Q: What does MACE-MPA-0 (machine-learned potential) give for GaSbTa2O8 (space group No. 3) (remark: doubtful: the cell and its end members may not have kept one structure)?
A: The energy relative to the composition-weighted average of SbTaO4 and GaTaO4 in their Pnc2 forms is 21.85 meV/atom.